Calculated properties

We ran r2SCAN on the (110) surface plane of G-phase Ta$_{6}$Co$_{16}$Ge$_{7}$ and found that its surface energy is 2.2 J/m².
When the (10-1) surface of Sr2Cu2NpS5 [C2/m] is calculated with r2SCAN, the surface energy is 0.4 J/m².
We ran r²SCAN+U on the (110) surface plane of Fe$_{2}$TiO$_{5}$ [Cmcm] and found that its surface energy is 1.0 J/m².
When the (310) surface plane of V$_{2}$B [I4/m] is calculated with r2SCAN, the surface energy is 3.8 J/m².